DFT results

orthorhombic TeSeO4 (C2221) was studied in HSE06 (remark: doubtful: it includes the strain energy of another functional's geometry), where its enthalpy of mixing ΔH_mix from the P41212 end members TeO2 and SeO2 equals 11.87 meV atom⁻¹.